When tetragonal La₃V₂N₆ (I4/mmm, tetragonal) is calculated with DFT-r2SCAN (remark: metallic, and in good metals electrons carry most of the heat), the electronic contribution to the thermal conductivity at 300 K (Wiedemann–Franz law) is 10.00 W/m-K, the Debye-averaged speed of sound is 4.02 km s⁻¹, the max. P-wave velocity V_P over all directions is 7.39 km s⁻¹, the minimum acoustic velocity v_min over all propagation directions is 2.98 km s⁻¹, the polycrystalline specific acoustic impedance ρv_L is 42.9 MRayl and the Cahill–Watson–Pohl κ_L,min at T = 300 K is 1.12 W/m-K. We ran DFT-r2SCAN on B2 ScCu (remark: metallic, and in good metals electrons carry most of the heat) and found that its electronic contribution to the thermal conductivity at 300 K (Wiedemann–Franz law) is 33.00 W/m-K, its Debye-averaged speed of sound is 3.23 km s⁻¹, its max. P-wave velocity V_P over all directions is 5.57 km s⁻¹, its minimum acoustic velocity v_min over all propagation directions is 2.59 km s⁻¹, its polycrystalline specific acoustic impedance ρv_L is 28.8 MRayl and its Cahill–Watson–Pohl κ_L,min at T = 300 K is 0.85 W/m-K.